formula	case	functional	remark	¹⁷O quadrupolar coupling constant C_Q [MHz]	asymmetry parameter η of the electric field gradient tensor
amorphous In-Ga-Zn oxide (In:Ga:Zn = 1:2:1)	O atom (bonded to 1 In and 2 Ga at 1.85 to 2.08 Å), defect-free, quenched sample 3	DFT-r2SCAN	such values missed their lab check; a learned potential made the glass	4.83	0.65
low-density a-InGaZnO4 model with ρ = 5.24 g·cm⁻³	O atom (bonded to 1 Ga and 2 Zn; 2.95 Å from the defect) at an O vacancy (charge +2; the missing O was bonded to 1 In, 1 Ga and 1 Zn; nearest metals Zn at 2.2 Å, Ga at 3.0 Å, Zn at 3.4 Å, In at 3.4 Å and Zn at 3.4 Å)	DFT-r2SCAN	such values missed their lab check; a learned potential made the glass; the structure isn't a minimum in HSE06; includes a lasting rearrangement of the glass	5.29	0.28